Calculated properties

| Compound | System | Theory | Remark | Result |
|---|---|---|---|---|
| SiOCH model surface of methylated a-SiO$_{2}$ (2.8 Si-CH$_{3}$/nm², 1.4 OH/nm²) | reaction C-H* + RuO4 → C-(RuO4·H)*, 1.45 nm² cell, gas at 10 Pa | transition-state theory on ωB97M-V//r2SCAN+rVV10 | r2SCAN+rVV10 missed its lab check on sticking probabilities; a lower, reacted state exists; its electronic state is in doubt; one patch of a glass that a learned potential made; the slab may have a lower form | Arrhenius activation energy at 250 °C, relative to the adsorbed state 1.26 eV; log10 of the first-order rate constant for reaction of the adsorbed species, in s⁻¹, at 250 °C -0.7; log10 of the reverse rate constant in s⁻¹ at 250 °C -17.8; log10 γ (γ = reaction probability per collision) at 250 °C -11.5 |
| pristine Co(0001) | reaction CoCp2 → C10H9Co* + H* (by C-H scission; CoCp2 = bis(cyclopentadienyl)cobalt) at a full inhibitor layer of bis(dimethylamino)dimethylsilane (bound by SiMe2(NMe2)2 → SiC6H17N2* + ½ H2; 0.7 per nm²), 1.47 nm² cell, gas at 10 Pa | transition-state theory on r2SCAN+rVV10 | not checked against measurements; its electronic state is in doubt; with estimated vibrations | Arrhenius activation energy at 250 °C, relative to the adsorbed state 0.02 eV; log10(ν / s⁻¹) of the reaction out of the adsorbed state at 250 °C 11.2; log10 of the first-order rate constant for reaction of the adsorbed species, in s⁻¹, at 250 °C 11.0; log10 of the reverse rate constant in s⁻¹ at 250 °C 4.1; log10 γ (γ = reaction probability per collision) at 250 °C 0.0 |
| pristine Pt(111) | reaction MoO2Br2 → MoO2Br* + Br*, 1.07 nm² cell, gas at 10 Pa | transition-state theory on optB88-vdW//r2SCAN+rVV10 | r2SCAN+rVV10 missed its lab check on sticking probabilities; its electronic state is in doubt; the adsorbed molecule has a nearly broken bond | Arrhenius activation energy at 250 °C, relative to the adsorbed state 0.79 eV; log10 of the first-order rate constant for reaction of the adsorbed species, in s⁻¹, at 250 °C 5.2; log₁₀ of the forward reaction rate per surface site (s⁻¹) at 250 °C, back reaction ignored 4.1 |
| pristine Ru(0001) | reaction HfCl4 → HfCl3* + Cl* at a full inhibitor layer of pentanenitrile (bound by BuCN → C5H8N* + ½ H2; 2.5 per nm²), less one molecule per cell,, 1.57 nm² cell, gas at 10 Pa | transition-state theory on optB88-vdW//r2SCAN+rVV10 | not checked against measurements; other bonds change too; with estimated vibrations | Arrhenius activation energy at 250 °C, relative to the adsorbed state 0.36 eV; log10 of the first-order rate constant for reaction of the adsorbed species, in s⁻¹, at 250 °C 9.7; log10 of the reverse rate constant in s⁻¹ at 250 °C 12.2; log₁₀ of the forward reaction rate per surface site (s⁻¹) at 250 °C, back reaction ignored 4.1 |
| amorphous Al2O3 with 7.2 OH per nm² | reaction O-H* + HfCl4 → O-HfCl3* + HCl at a full inhibitor layer of (dimethylamino)trimethylsilane (bound by SiMe3(NMe2) + H* → SiC3H9* + C2H7N; 2.7 per nm²), less one molecule per cell,, 1.11 nm² cell, gas at 10 Pa | transition-state theory on ωB97M-V//r2SCAN+rVV10 | not checked against measurements; one patch of a glass that a learned potential made; the slab has a lower form; with estimated vibrations | Arrhenius activation energy at 250 °C, relative to the adsorbed state 0.91 eV; log10 of the first-order rate constant for reaction of the adsorbed species, in s⁻¹, at 250 °C 4.3; log10 of the reverse rate constant in s⁻¹ at 250 °C 11.0; log10 γ (γ = reaction probability per collision) at 250 °C 0.0 |
| pristine W(110) | reaction Hf(NMe2)4 → C8H23HfN4* + H* (by C-H scission; Hf(NMe2)4 = tetrakis(dimethylamido)hafnium) at a full inhibitor layer of trimethoxy(propyl)silane (bound by Si(nPr)(OMe)3 → SiC5H13O2* + CH2O* + ½ H2; 2.0 per nm²), 1.48 nm² cell, gas at 10 Pa | transition-state theory on r2SCAN+rVV10 | not checked against measurements; an unconfirmed saddle; the inhibitors move aside, over an unknown barrier; with estimated vibrations | Arrhenius activation energy at 250 °C, relative to the adsorbed state 1.21 eV; log10(ν / s⁻¹) of the reaction out of the adsorbed state at 250 °C 8.5; log10 of the first-order rate constant for reaction of the adsorbed species, in s⁻¹, at 250 °C -3.1; log10 of the reverse rate constant in s⁻¹ at 250 °C 4.0; log10 γ (γ = reaction probability per collision) at 250 °C -14.7 |
| pristine (100) surface of TiN | reaction Mo(NtBu)2(NMe2)2 → Mo(NtBu)2(NMe2)* + NMe2* (Mo(NtBu)2(NMe2)2 = bis(tert-butylimido)bis(dimethylamido)molybdenum) at a full inhibitor layer of ethanol (bound by EtOH → C2H5O* + ½ H2; 6.7 per nm²), 1.78 nm² cell, gas at 10 Pa | transition-state theory on r2SCAN+rVV10 | not checked against measurements; from a constrained structure, not a true saddle; with estimated vibrations | Arrhenius activation energy at 250 °C, relative to the adsorbed state 3.77 eV; log10(ν / s⁻¹) of the reaction out of the adsorbed state at 250 °C 8.6; log10 of the first-order rate constant for reaction of the adsorbed species, in s⁻¹, at 250 °C -27.8; log10 γ (γ = reaction probability per collision) at 250 °C -42.3 |
| amorphous Si3N4 with 4.3 NH2 and 4.3 NH per nm² | reaction N-H* + HfCp(NMe2)3 → N-Hf(C5H5)(NMe2)2* + HNMe2 (HfCp(NMe2)3 = (cyclopentadienyl)tris(dimethylamido)hafnium) at a full inhibitor layer of methanesulfonic acid (bound by MeSO3H + NH2* → CH3SO3* + NH3; 3.4 per nm²), 1.16 nm² cell, gas at 10 Pa | transition-state theory on ωB97M-V//r2SCAN+rVV10 | not checked against measurements; a spectator ligand has slipped on or left its metal; from a constrained structure, not a true saddle; its edge-sharing tetrahedra may be unusually reactive; one patch of a glass that a learned potential made; the slab has a lower form; with estimated vibrations | Arrhenius activation energy at 250 °C, relative to the adsorbed state 2.32 eV; log10 of the first-order rate constant for reaction of the adsorbed species, in s⁻¹, at 250 °C -11.4; log10 of the reverse rate constant in s⁻¹ at 250 °C 11.9; log10 γ (γ = reaction probability per collision) at 250 °C -22.7 |
| amorphous HfO$_{2}$ surface with an OH density of 6.7 nm⁻² | reaction [C5HF6O2]* + HfCp(NMe2)3 → NMe2* + [C5HF6O2]Hf(C5H5)(NMe2)2* (HfCp(NMe2)3 = (cyclopentadienyl)tris(dimethylamido)hafnium) at a full inhibitor layer of hexafluoroacetylacetone (enol) (bound by Hhfac + OH* → C5HO2F6* + H2O; 2.5 per nm²), 1.19 nm² cell, gas at 10 Pa | transition-state theory on HSE06-D3(BJ)//r2SCAN+rVV10 | not checked against measurements; from a constrained structure, not a true saddle; one patch of a glass that a learned potential made; with estimated vibrations | Arrhenius activation energy at 250 °C, relative to the adsorbed state 4.63 eV; log10 of the first-order rate constant for reaction of the adsorbed species, in s⁻¹, at 250 °C -36.5; log10 γ (γ = reaction probability per collision) at 250 °C -50.8 |
| hydroxylated monoclinic ZrO$_{2}$ (-111) surface with a bridging OH density of 4.5 nm⁻² | reaction O-H* + Zr(NMe2)4 → O-Zr(NMe2)3* + HNMe2 (Zr(NMe2)4 = tetrakis(dimethylamido)zirconium) at a full inhibitor layer of bis(dimethylamino)dimethylsilane (bound by SiMe2(NMe2)2 + H* → SiC4H12N* + C2H7N; 2.3 per nm²), less one molecule per cell,, 1.33 nm² cell, gas at 10 Pa | transition-state theory on optB88-vdW//r2SCAN+rVV10 | not checked against measurements; with estimated vibrations | Arrhenius activation energy at 250 °C, relative to the adsorbed state 0.50 eV; log10 of the first-order rate constant for reaction of the adsorbed species, in s⁻¹, at 250 °C 8.3; log10 of the reverse rate constant in s⁻¹ at 250 °C 7.9; log10 γ (γ = reaction probability per collision) at 250 °C 0.0 |
| AlN(0001) (3 NH$_{2}$ + 1 NH$_{3}$ on every four surface Al atoms) with the surface product of N-H* + MoOCl$_{4}$ → N-MoOCl$_{3}$* + HCl | reaction MoOCl3* + H2 → MoHOCl2* + HCl, 1.00 nm² cell, gas at 10 Pa | transition-state theory on rev-vdW-DF2//r2SCAN+rVV10 | not checked against measurements; the polar slab has an unscreened field; the precursor's own reaction is doubtful; the reference surface relaxed to a lower form | Arrhenius activation energy at 250 °C, relative to the adsorbed state 0.85 eV; log10 of the first-order rate constant for reaction of the adsorbed species, in s⁻¹, at 250 °C 1.9; log10 of the reverse rate constant in s⁻¹ at 250 °C 12.1; activation energy from the local Arrhenius slope for gaseous product desorption at 250 °C 0.51 eV; decadic logarithm of the rate constant for release of the gaseous product from the surface in s⁻¹ at 250 °C 10.3; log10 γ (γ = reaction probability per collision) at 250 °C -12.6 |
| amorphous MoO$_{3}$ with 4.1 × 10¹⁴ OH/cm² (model of Mo native oxide) | reaction O-H* + HfCl4 → O-HfCl3* + HCl at a full inhibitor layer of 3-hexyne (bound by hexyne + H* → C6H11*; 2.7 per nm²), less one molecule per cell,, 1.46 nm² cell, gas at 10 Pa | transition-state theory on HSE06-D3(BJ)//r2SCAN+rVV10 | not checked against measurements; a surface atom is drawn up, over an unknown barrier; from a constrained structure, not a true saddle; one patch of a glass that a learned potential made; the products lie above the transition state; with estimated vibrations | Arrhenius activation energy at 250 °C, relative to the adsorbed state 0.36 eV; log10 of the first-order rate constant for reaction of the adsorbed species, in s⁻¹, at 250 °C 9.6; log10 γ (γ = reaction probability per collision) at 250 °C -0.4 |